Computed values

Crystal; Case; Theory; Remark; Result
fluorinated wurtzite ZnO (0001) surface carrying 5.6 bridging F atoms per nm²; etch step *ZnF + HCl(g) → *ZnF-Cl + H (on 1 F), where Cl is shared with Zn (HCl splitting its H-Cl bond), at a site with one Zn that starts bonded to O at 1.93, O at 1.93, O at 1.94 and F at 2.07 Å, 1.08 nm² cell; rev-vdW-DF2//r²SCAN+rVV10; "not checked against measurements; other bonds change too; the polar slab has an unscreened field"; energy of the same dissociation from the separated reactants to its lowest product found, which may be bonded otherwise than in the equation -1.23 eV
slab model of the tetragonal ZrO2 (001) surface (P42/nmc, free-standing, 6 cation layers); indexed on a 3.6 × 3.6 × 5.2 Å cell, 2×1 cell, bare; r²SCAN on r²SCAN+rVV10 geometries; "not checked against measurements; it may have no barrier to the lower form; only metastable"; "surface formation energy (mean of both faces) 1.38 J/m^2; ΔE_tot w.r.t. the bulk P21/c phase 451.6 meV per cation; magnitude of the vacuum-level offset between the two faces 0.00 eV"
h-BN; B-Mg pair (B_N–Mg_B), at the measured lattice, charge +2, spin 1/2, about Cs symmetry, nucleus: B with 3 N at 1.43 to 1.54 Å, 2.45 Å from the atom with the most spin; DD-PBE0 on HSE06 geometries; -; "¹¹B isotropic HFCC 8.34 MHz; A_dip(¹¹B) (A∥ = A_iso + 2A_dip) -1.18 MHz; ¹¹B quadrupolar coupling constant C_Q 3.60 MHz; Voronoi spin population of the atom 0.037 electrons"
adsorbed SiHCl3 on a bare β-Si3N4 (0001) surface; coverage 0.67 per nm², intact; r²SCAN+rVV10; "the surface is metastable, as it has a lower form; at best metastable, as a reacted form is lower in r2SCAN+rVV10"; "surface preparation energy (distortion to the adsorption geometry) 1.26 eV; ΔE_def of the adsorbate 3.37 eV; interaction energy of the deformed adsorbate and surface -7.87 eV; nonlocal dispersion contribution to the adsorption energy -0.48 eV; change in zero-point energy upon adsorption 0.04 eV; highest harmonic vibrational frequency of the adsorbate 2261 cm⁻¹"